Compound & Symmetry & Case & Functional & Remark & Result \\
\hline
IrSi & Pnma & randomly placed Si vacancies, c = 6.0/100 per lattice site, or 12% relative to Si sites only & DFT-PBEsol & a cell changed shape, which a film might not allow & ρ 13.5 g/cm3; ΔV/V$_{0}$ vs. the defect-free crystal with equal site count (uncertainty ≥ 0.5 percentage points) -5.1 % \\
amorphous Si2N2O & - & reaction Si-O + HF → Si-F + H-O of one molecule with one Si-O bond, at one 1.64 Å bond picked as typical, with the attacked Si bonded to 1 O and 3 N, and the leaving O to 2 Si at an angle of 122° to the bond & rev-vdW-DF2 on r2SCAN+rVV10 geometries & not checked against measurements; a learned potential made the glass & ΔE(free molecule + empty glass → pre-reaction complex) 0.10 eV \\
gas-phase reaction [BH2(OtBu)]2 → 2 BH2(OtBu) & - & - & r2SCAN-D4//PBE0-D3(BJ) & not checked against measurements & enthalpy change of dissociation at 298 K 49.6 kJ/mol \\
bare monoclinic HfO2(-111) & - & C atom (in C3H8N; bonded to 3 H and N) of the adsorbed product of the step Hf(NEtMe)4 → Hf(NEtMe)3* + NEtMe*, coverage 0.76 per nm² & PBEsol ΔSCF on r2SCAN+rVV10 geometries & its lab check passed, but had no case like this; the product may have lower forms & C 1s core-electron binding energy (CEBE) from the adsorbate-free substrate's vacuum level on a scale anchored to one measured line 290.10 eV \\
Ti-doped t-ZrO$_{2}$ (P42/nmc, 18.8% Ti on cation sites) & - & no applied stress, one SQS realization with cell contents Zr$_{26}$Ti$_{6}$O$_{64}$ & r2SCAN+rVV10 & the tetragonal cell is distorted, and is tetragonal only on average & mean Born dynamical charge of Ti 5.35 e; mean Born dynamical charge of Zr 5.47 e; mean Born dynamical charge of O -2.72 e \\
Mg at the symmetric Σ11 (113)[1$\bar{1}$0] tilt GB in face-centered cubic Cu & - & substitutional (Cu replaced), solute loading 4.72 atoms per nm² & PBEsol + Landauer transport & the same calculation in r2SCAN missed its lab check on pure metals' clean boundaries; may not be converged & excess specific resistance relative to the clean boundary 0.0458 fΩ m²; ASR (area-specific resistance) 0.111 fΩ m²; average probability of electron reflection 11.2 %; Landauer conductance per unit cross-sectional area 1.010 ×10¹⁵ S/m² \\
the aqueous cleavage of the Si-O bond of SiF3-OSi(OH)F2 (a cluster model of SiO2) by H3PO4 & - & 3 further explicit waters, etchant at 1 mol/L, associative path & ωB97M-V/C-PCM//B3LYP-D4 & this method missed its lab check & activation free energy at 25 °C (largest rise from the reactants or any earlier minimum) 51.6 kJ/mol; log10 of the Eyring rate constant per bond (s⁻¹) at 25 °C and 1 M etchant 3.8 \\
beta-Si3N4 & P63/m & Ge on Si's site next to a vacancy of N, charge -3, on the N site with 3 Si at 1.73 to 1.74 Å, atom: N with 2 Si at 1.66 Å and 1 Ge at 2.24 Å, 1.9 Å from the defect & DFT (r2SCAN) & - & ground-state Bader charge of N -2.17 e; shift in the QTAIM atomic charge of N from its value in the defect-free crystal 0.16 e \\